Computed values

Crystal  Symmetry  System  Functional  Remark  Result
surface reaction MoH(ads) + H(ads) → Mo(ads) + H2(ads) on Mo(321)  -  -  RPBE//rev-vdW-DF2  this method puts whole depositions too far uphill  ΔE of reaction with adsorbates at infinite separation 1.00 eV
m-ZrO2(-111), initially bare, θ(HF) = 3.0 nm⁻²  -  removal of one surface atom as ZrF4(g), 1.33 nm² surface cell  rev-vdW-DF2//r²SCAN+rVV10  not checked against measurements; a rebuilt layer, which a real surface needn't reach; an upper bound  energy required for removal at the least strongly held site found, any ligands being taken from the surface 6.27 eV
ZnF2(110)  -  reaction Zn* + 2 F* + TMEDA(g) → Zn vacancy + ZnF2(TMEDA)(g) (TMEDA = tetramethylethylenediamine) at a top Zn atom (originally bonded to 5 F), 1.65 nm² cell  rev-vdW-DF2//r²SCAN+rVV10  not checked against measurements  ΔE_rxn per atom removed (overall reaction) 1.46 eV
rutile TiO2 with 2 Al for Ti and 1 O vacancy in 16 formula units  -  lowest arrangement found, (101) film at +2% biaxial strain, space group P1  DFT-LDA  not checked against measurements; the rutile cell can't hold a distortion that may lower it; for one orientation of the dopants  E(strained) − E(stress-free) 25.2 meV per formula unit; average in-plane normal stress (positive in tension) 6.3 GPa
gas-phase reaction Hf(CH3)2Cp2 + Si(OH)(OSiH3)3 → Hf(OSi(OSiH3)3)(CH3)2Cp + CpH  -  second reactant: a molecular model of a lone silanol; surface modeled: silica  ωB97X-D3(BJ)  -  Hf–C bond distance (reacting bond, first reactant) 2.50 angstrom; MBO(Hf–C) for the reacting bond in the first reactant 1.67; first reactant's Hirshfeld charge on hafnium 0.53 e; d(H–O) of the reacting bond in the second reactant 0.96 angstrom; H-O Mayer BO (reacting bond, reactant 2) 0.93
aqueous [Ru(C6H5O7)(OH)(H2O)2]⁻  -  octahedral, doublet, ligand bound by 1 alcohol O and 2 carboxyl O, protonated at carboxyl O; ligand, in any protonation state: citrate  ωB97M-V/SMD//B3LYP-D4 with no outer waters  -  Wiberg bond order from Ru to the ligand's alcohol O 0.56; WBI_min(Ru–O_carboxyl) 0.34; highest Ru–O(carboxyl) Wiberg bond order 0.41; ruthenium–hydroxo Wiberg bond order (WBO) 0.64; Ru–O(water) Wiberg bond order 0.26
methyl-terminated amorphous SiO2 with residual OH (2.8 Si-CH3 and 1.4 OH per nm²), a model of SiOCH  -  reaction BuNH2 → C4H10N* + H* (by N-H scission, opening one of the surface's Si-O bonds; BuNH2 = butylamine), 1.45 nm² supercell  r²SCAN+rVV10  this method missed its lab check on barriers; a lower path may exist; one patch of a glass that a learned potential made; the slab may have a lower form  E_TS − E_IS, with the adsorbed state as initial state (IS) 1.57 eV; ΔE‡ relative to the separated reactants 0.52 eV
the gas-phase reaction GeMe3(NiPr2) → GeHMe3 + iPrN=CMe2  -  -  transition-state theory on PBE0-D3(BJ)  not checked against measurements  common logarithm of the unimolecular rate coefficient in the high-pressure limit (s⁻¹), 200 °C -18.5; common logarithm of the unimolecular rate coefficient in the high-pressure limit (s⁻¹), 300 °C -12.9; common logarithm of the unimolecular rate coefficient in the high-pressure limit (s⁻¹), 400 °C -9.0
InGaZnO4 with an amorphous structure  -  Zn atom (bonded to 5 O; 3.72 Å from the defect) at an O vacancy holding one H (charge -1; as H on metal; the missing O was bonded to 2 In and 1 Zn; nearest metals In at 2.0 Å, In at 2.1 Å, Zn at 2.4 Å, Ga at 2.8 Å and Ga at 2.9 Å)  HSE06 on r²SCAN geometries  such values missed their lab check; a learned potential made the glass; metals trap two of the electrons, and in HSE06 such forms are almost never as stable as charge +1  C_Q (e²qQ/h) of ⁶⁷Zn 20.9 MHz
an O vacancy near the interface of amorphous Al2O3 on amorphous InGaZn4O7  -  6.4 Å into the amorphous InGaZn4O7 from interface 1, total charge +1, reaction: H in the O vacancy → the vacancy + H on a nearby anion  HISS  one path at one site in one model; not checked against measurements  barrier for the forward reaction 1.10 eV
O vacancy in a stack of orthorhombic Hf0.5Zr0.5O2 between W(001) electrodes with 6.0 more O per nm²  -  in o-Hf0.5Zr0.5O2, 3.9 Å from the electrode surface plane at interface 2, 2 Hf + 1 Zr site coordination, areal density 7.5×10¹³ cm⁻²  HSE06 hybrid DFT  one site in one model  ΔN_Bader of the electrode due to the defect (positive for electrons gained) 0.86; shortest interatomic distance across the vacancy (Zr–Hf) 3.93 angstrom
an O vacancy in amorphous In-Ga-Zn oxide (In:Ga:Zn = 4:1:1)  -  174-atom sample no. 7, Fermi level at the conduction band minimum, against ½O2  HISS  a learned potential made the glass; not checked against measurements  sum of the lowest formation energy and the long-range migration barrier, charge +2 4.11 eV
amorphous multicomponent oxide with In, Ga and Zn cations in a mole ratio of 2:1:2  -  O atom (bonded to 1 In, 1 Ga and 1 Zn; 2.37 Å from the defect) at an O vacancy holding two H (charge 0; as two H on metals; the missing O was bonded to 1 In, 1 Ga and 2 Zn; nearest metals Zn at 2.0 Å, Zn at 2.0 Å, Ga at 2.5 Å, In at 2.8 Å and Zn at 3.1 Å)  HSE06 on r²SCAN geometries  such values missed their lab check; a learned potential made the glass; includes a lasting rearrangement of the glass  ¹⁷O C_Q 5.67 MHz
gallium phosphide  -  H substitutional on P, q = 0, H displaced into an interstitial–vacancy-like geometry, n_def = 1 × 10²⁰ cm⁻³  r²SCAN + T-matrix and Boltzmann transport  this method missed its lab check  mode-averaged phonon-defect scattering rate at ν = 0.5 THz 0.039 ns⁻¹; mode-averaged phonon-defect scattering rate at ν = 1 THz 0.75 ns⁻¹; mode-averaged phonon-defect scattering rate at ν = 1.5 THz 5.8 ns⁻¹; mode-averaged phonon-defect scattering rate at ν = 2 THz 58 ns⁻¹; mode-averaged phonon-defect scattering rate at ν = 3 THz 74 ns⁻¹
boron nitride  F-43m  native N interstitial, charge 0, spin 1/2, about D2 symmetry, nucleus: B with 4 N at 1.44 to 1.60 Å, 1.44 Å from the atom with the most spin, mean of 4 alike  r²SCAN on HSE06 geometries  -  nuclear quadrupole coupling constant of ¹¹B 0.73 MHz; Voronoi spin population of the atom 0.015 electrons
reaction dmap* + NH3* → Hdmap* + NH2* on Ni(111)  -  Hdmap: 1-dimethylamino-2-propanol, dmap: 1-dimethylamino-2-propoxide  optB88-vdW//rev-vdW-DF2  the same calculation in rev-vdW-DF2 missed its lab check  activation energy E_a (reference: reactants adsorbed separately) 1.20 eV
the reactant complex of the gas-phase oxidative addition Ir(Me-amd)(CO)2 + HCl → IrH(Me-amd)Cl(CO)2  -  singlet; Me-amd: N,N'-dimethylacetamidinate  ωB97X-D3(BJ)  -  entropy with respect to the infinitely separated reactants (298 K, 1 bar) -138.3 J/(mol K); Hirshfeld charge of the first reactant fragment 0.11 e
Si substituting for Al at the coincidence interface of RuAl(110) with Ta-terminated WC-type TaN(0001)  -  1.51 nm² of interface per solute atom, surface cell ratio 6:10, relative rotation 24.7°, residual TaN strain 1.6% / -0.5%  RPBE  the same calculation in r2SCAN missed its lab check; an idealized interface, with no sites tried inside the TaN; the conductor would break within itself first  free-surface minus interface segregation energy per solute atom (Rice-Wang, negative = embrittling), with the solute on the TaN fracture surface 2.95 eV
molybdenum phosphide  P-6m2  suspended (11-20)-oriented film, 0.65 nm in thickness,, 4 atomic layers thick, [0001] transport at 300 K, states projected onto atom-centered spheres  r2SCAN meta-GGA  -  G_layer/G_total (ballistic, layer 1 from the top, Mo/P) 33.5 %; G_layer/G_total (ballistic, layer 2 from the top, Mo/P) 16.5 %
amorphous TiO2 with 4.1 OH per nm²  -  reaction O-H* + HfCl4 → O-HfCl3* + HCl at a full inhibitor layer of 3-hexyne (bound by hexyne + H* → C6H11*; 2.7 per nm²), 1.46 nm² cell  r²SCAN+rVV10  an unconfirmed saddle; one patch of a glass that a learned potential made  Bader charge on the reacting H atom in the transition state 0.40 e; Bader charge on the reacting Hf atom in the transition state 2.53 e; Bader charge on the reacting Cl atom in the transition state -0.39 e
Ga2O3 with an amorphous structure  -  O atom (bonded to 3 Ga; 2.67 Å from the defect) at an O vacancy holding one H (charge +1; as H on metal; the missing O was bonded to 4 Ga; nearest metals Ga at 1.8 Å, Ga at 2.1 Å, Ga at 2.2 Å, Ga at 2.3 Å and Ga at 3.4 Å)  HSE06 on r²SCAN geometries  such values missed their lab check; a learned potential made the glass  ¹⁷O C_Q 4.45 MHz
transition state of the gas-phase abstraction Ru(EtCp)2 + H → Ru(cyclo[C(CH2CH2)CHCHCHCH])(EtCp) + H2  -  reaction path with spin multiplicity 2  ωB97X-D3(BJ)  -  modulus of the imaginary frequency ω‡ 1403 cm^-1; Hirshfeld charge of the first reactant fragment 0.04 e; summed atomic spin populations Σρ_spin of the reactant 1 fragment 0.61
gas-phase dissociative ionization e⁻ + SiH3(iPr) → SiH2(iPr) + H⁺ + 2 e⁻  -  -  B2GP-PLYP-D3(BJ)//ωB97X-D3(BJ)  not checked against measurements  thermodynamic threshold energy at 0 K 17.42 eV
amorphous multicomponent oxide with In, Ga and Zn cations in a mole ratio of 5:1:6  -  O atom (bonded to 2 In and 2 Zn; to 1 In and 2 Zn without the defect; 2.80 Å from the defect) at interstitial H (charge -1; as H on metal; nearest metals In at 1.8 Å, Zn at 2.2 Å, Zn at 2.5 Å, Zn at 3.2 Å and In at 3.3 Å)  LAK on r²SCAN geometries  such values missed their lab check; a learned potential made the glass; usually not the lowest form at this charge  ¹⁷O C_Q 2.71 MHz